Calculated properties

In3GaAlN5 (space group R3m), -3% biaxial strain in the (10-10) plane by DFT-HSE06 -> V/N 13.1 Å^3/atom
YZn3Sb3 (space group P63/mmc) by SOGGA11 -> calculated band-gap energy 0.00 eV
trigonal MgKTeI (space group P3m1) by DFT (LDA) -> calculated band-gap energy 2.23 eV
monoclinic Au₅YBa₂S₆ (space group C2/m) by HLE17 -> calculated band-gap energy 1.53 eV
rhombohedral AlCdSbSe (space group R3m), -3% biaxial strain in the (0001) plane, other dimensions held by DFT-r2SCAN -> total energy per atom referenced to zero strain 21.55 meV per atom, average in-plane normal stress (+ tensile, − compressive) -4.236 GPa
t-HfO₂ by PET-OMAD-S (machine-learned potential) -> average lattice thermal conductivity at 300 K 4.063 W/m-K, κ_L (⊥ c, 300 K) 4.221 W/m-K, lattice thermal conductivity in the c direction at 300 K 3.745 W/m-K, Tr(κ_L)/3 at 300 K with zero isotopic mass variance 4.066 W/m-K; vs experimental value: HfO2 (monoclinic, P21/c): thermal conductivity = 1.67 W/(m K) (311 K), thermal conductivity = 1.14 W/(m K); HfO2 (phase not stated): thermal conductivity = 1.1 W/(m K) (298 K)
monoclinic ZnZrHfN (space group C2/m) by DFT-PBEsol -> aggregate compressional wave velocity V_P 5.082 km/s, speed of sound (shear waves, polycrystal) 2.812 km/s, elastic Debye temperature θ_D 375.3 K
rhombohedral HfSe₂ (space group R3̄m) by r2SCAN+D3(BJ) (remark: without LO-TO splitting) -> ω_max(Γ) 222 cm-1